Simulation summary

At the scalar-relativistic ωB97M-V level, an isolated pair of neutral Zr and Re atoms (lowest electronic state found, head-on collision, by centre-of-mass energy) (remark: not checked against measurements) shows a minimum interatomic separation R_min in a collision at 300 eV of 0.939 Å, a minimum interatomic separation R_min in a collision at 1000 eV of 0.706 Å and a minimum interatomic separation R_min in a collision at 3000 eV of 0.520 Å.
According to scalar-relativistic Hartree-Fock, a two-atom system of uncharged Cs and W in free space (head-on approach along the lowest potential curve found, at the stated c.m. energy) (remark: not checked against measurements; lacks spin-orbit coupling, which matters here) has a minimum interatomic separation R_min in a collision at 1 eV of 2.799 Å, a minimum interatomic separation R_min in a collision at 3 eV of 2.366 Å, a minimum interatomic separation R_min in a collision at 10 eV of 1.951 Å, a minimum interatomic separation R_min in a collision at 30 eV of 1.633 Å and a minimum interatomic separation R_min in a collision at 100 eV of 1.305 Å.
At the scalar-relativistic MP2 level, a two-atom system of uncharged Fe and Mo in free space (head-on approach along the lowest potential curve found, at the stated c.m. energy) (remark: not checked against measurements; far from CCSD(T), as second order isn't enough) shows a minimum interatomic separation R_min in a collision at 1 eV of 1.851 Å.
At the scalar-relativistic ωB97M-V level, an isolated pair of neutral Ar and Ni atoms (lowest electronic state found, head-on collision, by centre-of-mass energy) (remark: not checked against measurements) shows a minimum interatomic separation R_min in a collision at 1000 eV of 0.4946 Å and a minimum interatomic separation R_min in a collision at 3000 eV of 0.3299 Å.
At the scalar-relativistic MP2 level, a two-atom system of uncharged Nb and Ru in free space (head-on approach along the lowest potential curve found, at the stated c.m. energy) (remark: not checked against measurements; far from CCSD(T), as second order isn't enough) shows a minimum interatomic separation R_min in a collision at 1 eV of 1.522 Å, a minimum interatomic separation R_min in a collision at 3 eV of 1.498 Å and a minimum interatomic separation R_min in a collision at 10 eV of 1.426 Å.
At the scalar-relativistic ωB97M-V level, a two-atom system of uncharged Ba and Pb in free space (head-on approach along the lowest potential curve found, at the stated c.m. energy) (remark: not checked against measurements; lacks spin-orbit coupling, which matters here) shows a minimum interatomic separation R_min in a collision at 1 eV of 2.457 Å, a minimum interatomic separation R_min in a collision at 3 eV of 2.252 Å, a minimum interatomic separation R_min in a collision at 10 eV of 1.973 Å, a minimum interatomic separation R_min in a collision at 30 eV of 1.677 Å and a minimum interatomic separation R_min in a collision at 100 eV of 1.341 Å.
According to scalar-relativistic PBE0, an isolated pair of neutral Na and Rb atoms (lowest electronic state found, head-on collision, by centre-of-mass energy) (remark: not checked against measurements) has a minimum interatomic separation R_min in a collision at 1000 eV of 0.4725 Å and a minimum interatomic separation R_min in a collision at 3000 eV of 0.3086 Å.
According to scalar-relativistic ωB97M-V, a two-atom system of uncharged Sr and La in free space (head-on approach along the lowest potential curve found, at the stated c.m. energy) (remark: not checked against measurements) has a minimum interatomic separation R_min in a collision at 1 eV of 2.591 Å, a minimum interatomic separation R_min in a collision at 3 eV of 2.252 Å, a minimum interatomic separation R_min in a collision at 10 eV of 1.922 Å, a minimum interatomic separation R_min in a collision at 30 eV of 1.610 Å, a minimum interatomic separation R_min in a collision at 100 eV of 1.269 Å and a minimum interatomic separation R_min in a collision at 300 eV of 0.971 Å.
According to scalar-relativistic ωB97M-V, the Ga–Ga pair (neutral atoms, isolated) (head-on approach along the lowest potential curve found, at the stated c.m. energy) (remark: not checked against measurements) has a minimum interatomic separation R_min in a collision at 1 eV of 1.875 Å, a minimum interatomic separation R_min in a collision at 3 eV of 1.736 Å, a minimum interatomic separation R_min in a collision at 10 eV of 1.508 Å, a minimum interatomic separation R_min in a collision at 30 eV of 1.264 Å, a minimum interatomic separation R_min in a collision at 100 eV of 1.006 Å and a minimum interatomic separation R_min in a collision at 300 eV of 0.795 Å.
At the scalar-relativistic MP2 level, a two-atom system of uncharged Sr and Lu in free space (head-on approach along the lowest potential curve found, at the stated c.m. energy) (remark: not checked against measurements; less sure, as one determinant describes the pair poorly) shows a minimum interatomic separation R_min in a collision at 1 eV of 2.793 Å, a minimum interatomic separation R_min in a collision at 3 eV of 2.293 Å and a minimum interatomic separation R_min in a collision at 3000 eV of 0.508 Å.
According to scalar-relativistic ωB97M-V, the As–As pair (neutral atoms, isolated) (head-on approach along the lowest potential curve found, at the stated c.m. energy) (remark: not checked against measurements) has a minimum interatomic separation R_min in a collision at 1000 eV of 0.596 Å and a minimum interatomic separation R_min in a collision at 3000 eV of 0.4144 Å.
According to scalar-relativistic PBE0, a two-atom system of uncharged Ti and Pt in free space (head-on approach along the lowest potential curve found, at the stated c.m. energy) (remark: not checked against measurements; lacks spin-orbit coupling, which matters here) has a minimum interatomic separation R_min in a collision at 1 eV of 1.646 Å, a minimum interatomic separation R_min in a collision at 3 eV of 1.591 Å, a minimum interatomic separation R_min in a collision at 10 eV of 1.469 Å, a minimum interatomic separation R_min in a collision at 30 eV of 1.299 Å and a minimum interatomic separation R_min in a collision at 100 eV of 1.069 Å.
According to scalar-relativistic CCSD(T), a two-atom system of uncharged Be and Hg in free space (head-on approach along the lowest potential curve found, at the stated c.m. energy) (remark: not checked against measurements) has a minimum interatomic separation R_min in a collision at 1000 eV of 0.4007 Å and a minimum interatomic separation R_min in a collision at 3000 eV of 0.2561 Å.
According to scalar-relativistic LDA, a two-atom system of uncharged Ga and Lu in free space (head-on approach along the lowest potential curve found, at the stated c.m. energy) (remark: not checked against measurements) has a minimum interatomic separation R_min in a collision at 1 eV of 1.984 Å, a minimum interatomic separation R_min in a collision at 3 eV of 1.865 Å, a minimum interatomic separation R_min in a collision at 10 eV of 1.633 Å, a minimum interatomic separation R_min in a collision at 30 eV of 1.378 Å, a minimum interatomic separation R_min in a collision at 100 eV of 1.105 Å and a minimum interatomic separation R_min in a collision at 300 eV of 0.872 Å.
According to scalar-relativistic ωB97M-V, an isolated pair of neutral O and P atoms (lowest electronic state found, head-on collision, by centre-of-mass energy) (remark: not checked against measurements) has a minimum interatomic separation R_min in a collision at 1 eV of 1.138 Å, a minimum interatomic separation R_min in a collision at 3 eV of 1.109 Å, a minimum interatomic separation R_min in a collision at 10 eV of 1.035 Å, a minimum interatomic separation R_min in a collision at 30 eV of 0.917 Å, a minimum interatomic separation R_min in a collision at 100 eV of 0.737 Å and a minimum interatomic separation R_min in a collision at 300 eV of 0.513 Å.
At the scalar-relativistic MP2 level, a two-atom system of uncharged H and Zn in free space (head-on approach along the lowest potential curve found, at the stated c.m. energy) (remark: not checked against measurements) shows a minimum interatomic separation R_min in a collision at 1000 eV of 0.1608 Å and a minimum interatomic separation R_min in a collision at 3000 eV of 0.0813 Å.